{"compound": "H_i in the Mo(110)-electrode/amorphous Al2O3/Mo(110)-electrode stack with 6.2 nm⁻² of excess O", "system": "3.3 angstrom beneath interface no. 1 within the electrode, 8.9×10¹³ per square centimetre", "method": "LAK", "remark": "one site in one model", "charge state of the H atom by Bader charge partitioning [e]": -0.63}
{"compound": "the gas-phase dissociative ionization e⁻ + GaH3(C2H4) → GaH2(C2H4)⁺ + H + 2 e⁻", "method": "PBE0-D3(BJ)//ωB97X-D3(BJ)", "remark": "not checked against measurements", "thermochemical threshold E_th(0 K) [eV]": 9.41}
{"compound": "V/1H-MoS2 free-standing monolayer with one S2 double vacancy, both S atoms of a column removed (one V atom)", "system": "at its landing site", "method": "r2SCAN+rVV10", "q_Bader(V) [e]": 0.93, "Hirshfeld magnetic moment of V [μB]": 1.61, "total spin moment M_tot [μB]": 1, "shortest V–Mo distance d_min [Å]": 2.51, "shortest V–S distance d_min [Å]": 2.75}
{"compound": "interstitial oxygen in amorphous indium zinc oxide (In:Zn = 1:1)", "system": "peroxide-type site, coordination in charge state 0: O_a (Zn 1.96 Å, In 2.13 Å), O_b (Zn 1.92 Å, In 2.35 Å), Fermi level: CBM, reference: ½O2", "method": "DD-PBE0", "remark": "a learned potential made the glass; not checked against measurements, and a related check on crystals missed; a single hole may be bound too weakly; one site in one model; a lower form of another sort isn't counted", "ΔE_f (charge -1) [eV]": 0.19}
{"compound": "amorphous MoO3 with 4.1 × 10¹⁴ OH/cm² (model of Mo native oxide)", "system": "HfCl4 adsorbed on a full inhibitor layer of (dimethylamino)trimethylsilane (bound by SiMe3(NMe2) + H* → SiC3H9* + C2H7N; 2.7 per nm²), lateral cell area: 1.46 nm²", "method": "ωB97M-V//r2SCAN+rVV10", "remark": "not checked against measurements; one patch of a glass that a learned potential made", "energy change on adsorption of the intact molecule (negative if bound) [eV]": -1.10}
{"compound": "Al on Hf's site in a stack of amorphous HfO2 between Pt(111) electrodes", "system": "3.1 angstrom from the electrode's outer atomic plane at interface no. 1, inside non-crystalline HfO2, bonding partners 6 O, 9.9×10¹³ per square centimetre", "method": "HSE06 hybrid DFT", "remark": "one site in one model; run without spin", "number of electrons transferred from the defect to the electrode (Bader)": -0.43, "charge state of the Al atom by Bader charge partitioning [e]": 2.59}
{"compound": "CH2C(O)CHNCHO* dissociation into OCHNCHCO* and CH2* on Cu(111)", "method": "optB88-vdW//rev-vdW-DF2", "remark": "the same calculation in rev-vdW-DF2 missed its lab check; the top lies below the separated reactants or products", "activation energy from the adsorbed reactant [eV]": 1.42}
{"compound": "interstitial H in amorphous In-Ga-Zn oxide (In:Ga:Zn = 4:1:1)", "system": "174-atom sample no. 5", "method": "r2SCAN + transition-state theory", "remark": "a learned potential made the glass; the activation energy is too high, to judge by measurements", "common logarithm of the defect's diffusion coefficient in cm² s⁻¹, charge state +1, 100 °C": -20.0, "common logarithm of the defect's diffusion coefficient in cm² s⁻¹, charge state +1, 200 °C": -16.2, "common logarithm of the defect's diffusion coefficient in cm² s⁻¹, charge state +1, 300 °C": -13.7, "common logarithm of the defect's diffusion coefficient in cm² s⁻¹, charge state +1, 400 °C": -12.0}
{"compound": "wurtzite AlN containing 16.7 at.% gadolinium relative to total cations", "system": "no applied stress, one quasirandom Al40Gd8N48 supercell, lowest-energy route found for polarity inversion of 48 f.u., path unconstrained", "method": "HSE06 on r2SCAN+rVV10 geometries", "remark": "not checked against measurements", "switching barrier E_b [meV per formula unit]": 59.6}
{"compound": "pair of neutral Kr and I atoms in vacuum", "system": "lowest-energy state found, with respect to the isolated atoms", "method": "scalar-relativistic MP2", "remark": "not checked against measurements", "interatomic potential at 0.4 Å [eV]": 5289.0, "interatomic potential at 0.45 Å [eV]": 3752.5, "interatomic potential at 0.5 Å [eV]": 2757.0, "interatomic potential at 0.6 Å [eV]": 1601.6, "interatomic potential at 0.7 Å [eV]": 969.9, "interatomic potential at 0.8 Å [eV]": 592.3}
{"compound": "heavily doped Si (Fd-3m) with Ga substituting for 0.463% of the host atoms (2.3×10²⁰ cm⁻³)", "system": "periodic neutral impurities, r2SCAN lattice of the undoped host, spin-orbit coupling neglected", "method": "TASK on r2SCAN geometries", "remark": "not checked against measurements", "free-hole density normalized to the dopant density (p/N_dop)": 1}
{"compound": "rutile magnesium difluoride", "system": "Zn incorporated on the Mg sublattice", "method": "r2SCAN with HSE06 band edges + a polaron self-interaction correction", "remark": "such peaks were too low in GaN", "vertical emission energy for radiative electron capture by the +1 state [eV]": 5.57}
{"compound": "clean Ru(0001) single-crystal surface", "system": "ordered monolayer of the amine C6H7N (R-NH2 → RNH2*, R = phenyl), molecules packed at 4.54 per nm², 2 to a cell", "method": "rev-vdW-DF2", "remark": "this kind of calculation missed its lab check; not every molecule is bonded to the surface", "height of the monolayer's topmost atom above that of the uncoated surface, excluding hydrogen atoms [Å]": 6.1}
{"compound": "(101) surface of α-cristobalite SiO2 with a single-silanol density of 4.9 nm⁻²", "system": "C atom (in a molecule with no bond to the surface; bonded to 2 H and 2 C; C-C 1.53 Å) of intact adsorbed BuPO3H2, surface coverage 0.61 nm⁻²", "method": "r2SCAN+rVV10", "C-H bond distance [Å]": 1.09, "height along the surface normal, measured from the adsorbate-free slab's topmost heavy atom [Å]": 3.9}
{"compound": "Cl-passivated Ge(111) surface with one Cl bonded to each top-layer Ge", "system": "band of the Ge-Cl stretch of Cl bonded to Ge (mixed with the motion of the slab's own bonds; 9 modes per cell), lateral cell size 1.2 nm²", "method": "rev-vdW-DF2", "average length of the stretching bonds [Å]": 2.174}
{"compound": "polar orthorhombic (Pca21) ZrO2 with Ge on 3.12% of the cation sites and Ti on 3.12% of the cation sites", "system": "stress-free, one quasi-random Zr30GeTiO64 cell, single domain, axis 1 the long one and 3 along the polarization as counted from fluorite", "method": "HSE06 hybrid DFT", "remark": "not checked against measurements", "piezoelectric tensor element e33 [C/m²]": -1.69, "piezoelectric tensor element e31 [C/m²]": -2.87, "piezoelectric tensor element e32 [C/m²]": -2.09, "piezoelectric tensor element e15 [C/m²]": -0.54, "piezoelectric tensor element e24 [C/m²]": 0.79}